Simulation summary

amorphous InGaZnO4 generated with a cooling rate of 3 K/ps, Ga atom (neighbours O at 1.81, 1.88, 1.90 and 1.90 Å; nearest metal Ga at 3.08 Å; 2.2 Å from the defect) at interstitial H (charge 0; as H on metal; nearest metals Zn at 1.7 Å, Ga at 2.2 Å, Ga at 2.7 Å, In at 2.9 Å and Zn at 3.2 Å) by LAK on r2SCAN geometries (remark: a learned potential made the glass; this form is never the stable one in HSE06) → s-projected atomic spin population (PAW sphere) -0.004 electrons, spin-up minus spin-down p occupancy of the atom's PAW sphere -0.006 electrons, d spin density integrated over the atom's PAW sphere 0.002 electrons